Calculated properties

According to HISS, Cu1 Ga2 Ni2 Ru1 Ta2 (C222) has a lowest optical phonon at the zone centre (negative if imaginary) of 51.92 cm⁻¹.

At the r²SCAN+D4 level, Cu2 La1 Lu1 O2 Se2 (P4mm) (-1.6% uniaxial strain parallel to [100]) shows a lowest optical phonon at the zone centre (negative if imaginary) of 52.05 cm⁻¹, a mean electronic relative permittivity of 7.320 and a long-wavelength refractive index (mean over directions) of 2.705.

According to r²SCAN, O1 Ti1 Zr3 (Pm-3m) has a lowest optical phonon at the zone centre (negative if imaginary) of 160.1 cm⁻¹.

According to PBEsol, O1 S8 W3 (Cmmm) (under an applied pressure of 8 GPa) has a lowest optical phonon at the zone centre (negative if imaginary) of -400.4 cm⁻¹.

According to r²SCAN, YSi2 (I4/mmm) has a lowest optical phonon at the zone centre (negative if imaginary) of 182.8 cm⁻¹.

At the HSE06 level, Y2GeSi2 (Immm) shows a lowest optical phonon at the zone centre (negative if imaginary) of 86.87 cm⁻¹.

At the r²SCAN level, Au1 Bi1 Pb1 (F-43m) shows a lowest optical phonon at the zone centre (negative if imaginary) of 60.90 cm⁻¹.

At the PET-OMAD-S (machine-learned potential) level, ordered Sn$_{0.4}$Ge$_{0.6}$ (Imma) (remark: metallic, and in good metals electrons carry most of the heat; the lattice part leaves out scattering by electrons, so may be too high) shows a lowest optical phonon at the zone centre (negative if imaginary) of 36.28 cm⁻¹, a mean lattice thermal conductivity at 300 K of 10.82 W/(m K) and a mean lattice thermal conductivity at 300 K with a single isotope of each element of 11.30 W/(m K).

According to r²SCAN, Ba1 Br6 Cs2 Mn1 (P-3m1) (cell parameters taken from Cs$_{2}$SrMnBr$_{6}$) has a lowest optical phonon at the zone centre (negative if imaginary) of 18.79 cm⁻¹.

According to PET-OMat-S (machine-learned potential), Cd1 Mg1 P4 Sn2 (I-4) has a lowest optical phonon at the zone centre (negative if imaginary) of 70.81 cm⁻¹.

According to PET-OMAD-S (machine-learned potential), As4 Au1 In3 (I-42m) has a lowest optical phonon at the zone centre (negative if imaginary) of 32.06 cm⁻¹.

According to HSE12, Pt1 Ru1 (P4/nmm) has a lowest optical phonon at the zone centre (negative if imaginary) of 96.43 cm⁻¹.